VO2 (Cmcm) (+2.25% biaxial strain in the (001) plane) was studied in mBEEF, where its largest local magnetic moment (spin contribution) equals 1.825 Bohr magnetons.

Gd2Si2O7 (C2/m) was studied in MS1, where its largest local magnetic moment (spin contribution) equals 6.821 Bohr magnetons.

Within HSE06, Li2MnSiSe4 (I-4) is found to have a largest local magnetic moment (spin contribution) of 4.470 Bohr magnetons.

Within TM, the V-W-Fe compound V5WFe4 (P4/mmm) is found to have a largest local magnetic moment (spin contribution) of 1.086 Bohr magnetons.

Within r2SCAN, LiMgFeO3 (Imm2) (-1.5% uniaxial strain along [001]) is found to have a largest local magnetic moment (spin contribution) of 4.036 Bohr magnetons, a strain energy of 1.613 meV atom⁻¹ and a uniaxial stress (tension positive) of -3.742 GPa.

Within rVV10, the nickel tantalum chloride NiTa2Cl12 (P-1) (uniaxially strained by -2.4% along [100]) is found to have a largest local magnetic moment (spin contribution) of 1.470 Bohr magnetons, a strain energy of 1.805 meV atom⁻¹ and a uniaxial stress (tension positive) of -1.048 GPa.

Within vdW-DF, the lead rhenium fluoride PbReF6 (R-3) is found to have a largest local magnetic moment (spin contribution) of 2.219 Bohr magnetons.

MnNiV2O7 (C2) was studied in HSE06 (remark: not the ground state; doubtful: it relaxed to a cell whose proportions differ from the given one's by over 8%), where its largest local magnetic moment (spin contribution) equals 4.353 Bohr magnetons.

Within HSEsol, the calcium cobalt aluminum oxide Ca2CoAlO6 (C2/m) (with the lattice vectors of Ca2IrAlO6) (remark: doubtful: the run may have ended in a false, metastable or unconverged electronic or spin state) is found to have a largest local magnetic moment (spin contribution) of 1.043 Bohr magnetons.

Ni2Ag2TeO6 (C2/m) was studied in HSE06, where its largest local magnetic moment (spin contribution) equals 1.714 Bohr magnetons.

Within r²SCAN+D3(BJ), β-O (R-3m) (biaxial ε_∥ = +2%, (0001) plane) is found to have a largest local magnetic moment (spin contribution) of 0.661 Bohr magnetons, a strain energy of 0.351 meV atom⁻¹ and a mean in-plane stress (negative in compression) of 0.142 GPa.

Within MN15, CoSnCl6 (R-3) is found to have a largest local magnetic moment (spin contribution) of 2.643 Bohr magnetons.